When a neutral hafnium-site vacancy (site 3 of 3) in Hf3Zr in Pmm2 (32-atom cell) is calculated with PBEsol, the average displacement of first-nearest-neighbor atoms away from the defect site is -0.024 Å and the maximum host-atom displacement is 0.062 Å.

When a neutral carbon-site vacancy in Zr2CSe in R-3m (28-atom cell) is calculated with PBEsol, the average displacement of first-nearest-neighbor atoms away from the defect site is 0.061 Å and the maximum host-atom displacement is 0.061 Å.

We ran PBEsol on a neutral oxygen-site vacancy (site 8 of 10) in Ta3SbO10 in Pm (28-atom cell) and found that its average displacement of first-nearest-neighbor atoms away from the defect site is -0.026 Å and its maximum host-atom displacement is 0.616 Å.

We ran r2SCAN on a neutral aluminum-site vacancy in Ti4AlC2As in P-6m2 (32-atom cell) and found that its average displacement of first-nearest-neighbor atoms away from the defect site is 0.012 Å and its maximum host-atom displacement is 0.069 Å.

We ran PBEsol on a neutral silicon-site vacancy (site 1 of 7) in Sn2Si7C in P1 (30-atom cell) (remark: doubtful: the result may have an error that comes from the set-up or the analysis) and found that its average displacement of first-nearest-neighbor atoms away from the defect site is 0.055 Å.

When a neutral Hf vacancy (site 1 of 3) in HfZrN2 in Pm (24-atom cell) is calculated with r2SCAN, the average displacement of first-nearest-neighbor atoms away from the defect site is 0.119 Å and the maximum host-atom displacement is 0.128 Å.

When a neutral nitrogen-site vacancy (next to 1 Hf and 5 Ti) in HfTi4N5 in I4/m (30-atom cell) is calculated with PBE, the average displacement of first-nearest-neighbor atoms away from the defect site is 0.083 Å and the maximum host-atom displacement is 0.117 Å.

When a neutral zinc-site vacancy in ZnSiN2 in R3m (28-atom cell) is calculated with PBEsol, the average displacement of first-nearest-neighbor atoms away from the defect site is -0.032 Å and the maximum host-atom displacement is 0.098 Å.